* amorphous AlF3, ligand transfer F* + Al(CH3)3 → CH3* + AlF(CH3)2, which hands CH3 to a top Al atom (originally bonded to 5 F), 1.39 nm² cell: HSE06-D3(BJ)//r2SCAN+rVV10 (remark: not checked against measurements; one site of one small amorphous model) ΔE_min of the bound states found relative to the separated reactants -2.45 eV, energy change from the most tightly bound state found to the separated products 2.21 eV
* Ar diffusion along the Σ5 (210)[001] symmetric tilt grain boundary in fcc Rh: r2SCAN meta-GGA (remark: this method missed its lab check) E(substitutional Ar) − E(most stable Ar state there) 0.41 eV, energy of substitutional Ar paired with an Rh-site vacancy, relative to the lowest-energy Ar state there 0.00 eV, energy of the Ar interstitial/interstitialcy relative to the lowest-energy Ar configuration there 1.48 eV
* β polymorph of Si3N4 with 6.0 NH2 and 6.0 NH per nm² on its (0001) facet, one impact of a neutral 25 eV Ar atom, incident along the normal, on a line that passes 1.55 Å from H 0.1 Å above the top and 0.40 Å from H 0.8 Å below the top, slab at 0 K: r2SCAN molecular dynamics (remark: not checked against measurements; one trajectory, not a mean) no. of slab bonds still broken at the end 0.00
* reaction Al(CH3)3* → Al(CH3)2* + CH3* on Al/Rh-terminated RhAl(110) precovered with 3.0 CH2CHCH2 per nm², 1.01 nm² cell: harmonic transition-state theory on RPBE//rev-vdW-DF2 (remark: the barrier may be too high, as the path starts above the reactants' lowest state; the saddle has no imaginary mode on a rigid slab; the layer rearranges into a higher form than its reference, and a lower one may exist) log10 of the reverse rate constant in s⁻¹ at 300 °C, per site at unit coverages -1.5, base-10 logarithm of the reaction probability per incident gas molecule at 300 °C, if not blocked by the layer -17.8
* wurtzite ZnO (P63mc), S on O's site next to S on O's site, charge +1, spin 1/2, about Cs symmetry, nucleus: O with 4 Zn at 1.94 to 1.98 Å, 3.33 Å from the atom with the most spin, mean of 2 alike: HSE06 hybrid DFT (remark: this charge is never the stable one) ¹⁷O principal hyperfine coupling constant (smallest in magnitude) 0.11 MHz, ¹⁷O principal hyperfine coupling constant (middle by magnitude) 0.19 MHz, ¹⁷O A-tensor eigenvalue of largest magnitude -3.82 MHz, core spin-polarisation contribution to A_iso(¹⁷O) 1.03 MHz
* TS of the protolysis WBr3Cl2(g) + HCl(g) → WBr2Cl3(g) + HBr(g), doublet path: ωB97X-D3(BJ) breaking W–Br bond length 2.69 Å, bond order (Mayer) of the W–Br bond undergoing cleavage 0.56, breaking H–Cl bond length 1.64 Å, bond order (Mayer) of the H–Cl bond undergoing cleavage 0.38, length of the forming W–Cl bond 2.50 Å, BO_Mayer(W–Cl) of the forming bond 0.64
* O absorbed interstitially beneath the Si-terminated (021) surface of C49 TiSi2, axes a < c < b, the most weakly bound atom of an adsorbed layer of 4.9 O atoms/nm² (4 per cell), with the others left on the surface, most stable site up to 2.37 Å deep: rev-vdW-DF2 (remark: the real surface would probably be partly covered by its own adatoms) frequency ν of the softest of the three localized O modes with the host held fixed 246 cm-1, O vib. freq. (fixed host, 2nd highest of 3 modes) 480 cm-1, vibrational wavenumber of O in the frozen host (highest of its three modes) 555 cm-1
* TMS-functionalized SiO2(101) (α-cristobalite, 2.4 OTMS and 2.4 OH per nm²), band of the symmetric Si-C stretch of CH3 bonded to Si (one mode per cell) at the reacting site after the step O-H* + SiMe3(NMe2) → O-SiMe3* + HNMe2, 1.6 nm² cell: rev-vdW-DF2 (remark: not checked against measurements; one of several forms of this termination; the product may have lower forms; less sure, as it couples to atoms that were held) infrared band strength per cell for out-of-plane polarisation 4.6 km/mol
* CoCp(CO)2 adsorbed on bare rutile TiO2(110), coverage 0.87 per nm², intact: HSE06-D3//r2SCAN+rVV10 (remark: not checked against measurements; depends on the slab's thickness) adsorption energy E_ads (negative = exothermic) -1.18 eV
* tetragonal rutile SnO2, N_O-In_Sn associate, in its lowest form at each charge: r2SCAN meta-GGA (remark: the pair may not be bound; its two charges lie on unlike sites or axes; not checked against measurements) charge-state transition level (-/3+) referenced to the VBM 0.49 eV, pressure coefficient of ε(+3/-1) − EV -5 meV/GPa, ∂(E_CBM − ε(+3/-1))/∂P 58 meV/GPa
* 4H-SiC, F_i-Sc_Si associate, 4H polytype, charge -1, spin 1/2, on the quasi-cubic site of Si, about C1 symmetry, nucleus: Si with 4 C at 1.81 to 1.88 Å, 1.81 Å from the atom with the most spin: r2SCAN on HSE06 geometries (remark: this charge is never the stable one; the isotropic part lacks core polarization) ²⁹Si Fermi contact term 26.0 MHz, axial component b of the ²⁹Si hyperfine tensor (A∥ = a + 2b) -1.84 MHz
* Si-H bond of Si(SiH3)F2-H, a model cluster for silicon, oxidized by aqueous H2O2 in the presence of HF, 3 further explicit waters, etchant at 1 mol/L, its parts already together, multistep oxidation: PBE0-D3(BJ)/SMD//B3LYP-D4 (remark: this method missed its lab check) Gibbs free energy of the reactant complex relative to the separated reactants at 25 °C 22.4 kJ/mol, relative Gibbs energy of the intermediate adduct (25 °C, separated reactants taken as zero) 32.7 kJ/mol, ΔG(TS2) vs. separated reactants (O–H formation, Si–H and O–O scission, H transfer, 25 °C) 70.2 kJ/mol, relative free energy of the product complex (PC) at 25 °C, with the sum of the isolated reactants set to zero -446.9 kJ/mol
* (10-10) face of GaN whose topmost Ga atoms each carry one NH2 and whose topmost N atoms each carry one H, band of the Ga-N stretch of NH2 bonded to Ga and Hf (mixed with the Ga-N stretch of NH bonded to Ga and Hf; Hf-N stretch of NH bonded to Ga and Hf; one mode per cell) at the reacting site after the step N-H* + HfCl4 → N-HfCl3* + HCl, 1.0 nm² cell: rev-vdW-DF2 (remark: the product may have lower forms) average length of the stretching bonds 1.985 Å
* AlSb (F-43m, No. 216), Sb on Al's site at the Al core of the 30° Shockley partial, Burgers vector 1/6⟨112⟩, line along ⟨110⟩, glide plane (111), core structure: glide set, with its core atoms paired along the line, one defect per 17.5 Å of line: HSE06 on r2SCAN geometries (remark: the same calculation in r2SCAN missed its lab check in Si; includes the potential of a charged line, which depends on the cell) defect–dislocation interaction energy, attraction counted as positive, Fermi energy 0.28 eV above the valence band edge 1.45 eV, defect–dislocation interaction energy, attraction counted as positive, Fermi energy 1.35 eV above the valence band edge 0.89 eV
* HfO2/GaAs(110) interface with a nearby arsenic vacancy, 0.9 Å into the GaAs from interface 1, the upper (110) face of GaAs against HfO2, at a site bonded to 3 Ga + 1 Hf: r2SCAN meta-GGA (remark: one site in one model; a metastable level in HSE06; includes a wider rearrangement of the stack; the defect moves or rebonds away from this site; not converged with the cell's size; the same calculation in HSE06 missed its lab check) energy of the -1/-2 transition level relative to the valence-band edge of GaAs 0.81 eV
* reaction Sc(MeCp)3* → Sc(cyclo[C(CH2)CHCHCHCH])(MeCp)2* + H* on Al/Sc-terminated Al3Sc(111) precovered with 6.9 H per nm², 2.03 nm² cell: RPBE//rev-vdW-DF2 (remark: the surface itself rearranges; the barrier may be too high, as the path starts above the reactants' lowest state; the search may have missed a lower arrangement of the layer; the reactant is unbound in this method, so this means little) transition-state energy relative to the adsorbed reactant 1.53 eV